Computed values

According to r²SCAN+rVV10, CaBi$_{2}$O$_{7}$B$_{2}$ (Pnma, No. 62) has a V/N of 12.5 Å³ per atom. At the r²SCAN+U level, the nickel vanadium oxide NiVO$_{4}$ (P$\bar{1}$, No. 2) shows a V/N of 9.6 Å³ per atom. At the r²SCAN+U level, the barium vanadium fluoride Ba$_{2}$VF$_{6}$ (P2$_{1}$/c, No. 14) shows a V/N of 17.1 Å³ per atom. At the r2SCAN meta-GGA level, the sodium yttrium osmium silicide NaYOs$_{3}$Si$_{3}$ (P4/nmm, No. 129) shows a V/N of 17.7 Å³ per atom. At the r²SCAN+U level, the strontium manganese iron oxide Sr$_{6}$Mn$_{2}$Fe$_{2}$O$_{13}$ (Cmmm, No. 65) shows a V/N of 13.0 Å³ per atom. At the DFT-LDA level, intermetallic Mg$_{3}$Cu$_{2}$ (C2/m, No. 12) shows a V/N of 16.2 Å³ per atom. At the r2SCAN meta-GGA level, Pd4Zn3Al (P4/mmm) shows a V/N of 14.0 Å³ per atom. According to r2SCAN meta-GGA, the uranium iridium antimonide U$_{3}$Ir$_{3}$Sb$_{4}$ (I$\bar{4}$3d, No. 220) has a V/N of 22.7 Å³ per atom.